DFT results

one fluorine atom introduced into the amorphous Ru50Ta50 structure (mean over cells, without zero-point energy) was studied in r2SCAN meta-GGA (remark: not checked against measurements; a learned potential made the glass), where its lowest site solution energy per atom referenced to gaseous F2 equals -2.21 eV.

Within optB88-vdW//rev-vdW-DF2, CHOH* → COH* + H* on the N-terminated ε-TaN(10-11) surface (remark: not checked against measurements) is found to have a reaction energy at infinite separation of the adsorbed species of -0.44 eV.

Fluorine interstitial at the Lomer edge dislocation in Si in Fd-3m, no. 227 (Burgers vector 1/2⟨110⟩, line along ⟨110⟩, glide plane (001), core structure: 5/7 ring, one defect per 15.4 Å of line) was studied in HSE06 on r²SCAN geometries (remark: not checked against measurements; the crystal between the cell's cores is strongly sheared), where its most stable charge state at the dislocation core with the Fermi level at mid-gap equals 1 e, its equilibrium charge state q in the bulk for E_F = E_VBM + E_g/2 equals 1 e, its core-site defect level (+1/-1) above bulk E_v equals 0.72 eV and its (+1/-1) transition level above the bulk valence band maximum for the defect in bulk material equals 0.83 eV.

Within HISS, a near-interfacial C_i defect in the SiO2-on-4H-SiC(1-100) structure (1.1 Å into the amorphous SiO2 from interface 1, bonded to 1 C + 1 O at charge +2, bonded to 1 O + 2 Si at charge -2) (remark: one site in one model; includes a wider rearrangement of the stack; the defect moves or rebonds away from this site; the same calculation in HSE06 missed its lab check) is found to have a defect level (+2/+1) above E_V of 4H-SiC of 1.32 eV.

Within ωB97X-D3(BJ), gaseous SiBr2I2 (name: dibromodiiodosilane) is found to have a centre-to-ligand Si–Br distance of 2.189 Å, a centre-to-ligand Si–I distance of 2.393 Å, a Br–Si–Br angle of 109 °, a ∠Br–Si–I of 109 ° and an I–Si–I angle of 110 °.

Within PBE0-D3(BJ), gaseous AsMe2(tBu) is found to have a magnitude of the dipole moment of 0.99 D, an E_HOMO of -6.35 eV, a calculated ε_LUMO − ε_HOMO of 6.14 eV, a ZPE correction to the electronic energy of 513.2 kJ mol⁻¹, a S° at T = 298 K of 420 J/(mol K) and a harmonic wavenumber of the strongest infrared band of 3027 cm-1.

N on O's site in a stack of amorphous HfO2 between TaN(001) electrodes (8.2 Å from the electrode's outer plane at interface 1, in the amorphous HfO2, at a site bonded to 3 Hf, 8.0×10¹³ per cm²) was studied in r2SCAN meta-GGA (remark: one site in one model; not checked against measurements), where its defect formation energy, E_F set by the metal electrode, μ from the total energies of the N2 and O2 molecules equals 3.08 eV.

Within rev-vdW-DF2, single Cu atom on freestanding monolayer 1H-TaS2 with a V_Ta defect (remark: not checked against measurements; a trap on the path costs more to leave; leaving the opening costs more) is found to have an energy barrier for passing through the monolayer from the landing site of 0.01 eV.